DFT results

MnAl6 (Cmcm), Bi substituting for Al (site 2 of 3), 1 in 24 | v2-sregTM | density of states N(E) averaged over approximately EF ± 0.4 eV 0.358 states/eV per atom
inverse Heusler Mn2CoGe (F-43m), Pb substituting for Co, 1 in 8 | DFT-PBEsol (remark: doubtful) | density of states N(E) averaged over approximately EF ± 0.4 eV 0.885 states/eV per atom
Hf₃Zr₄Sc₅Co₂Bi₄ (Amm2, no. 38) | DFT-PBEsol | density of states N(E) averaged over approximately EF ± 0.4 eV 0.867 states/eV per atom | alloy formation enthalpy from the Amm2 parent compounds Hf₄Zr₂CoBi₂ and Zr₂Sc₄CoBi₂ 35.23 meV atom⁻¹
PbSi₅Ge₆ (P3m1, no. 156) | DFT-PBEsol | density of states N(E) averaged over approximately EF ± 0.4 eV 0.183 states/eV per atom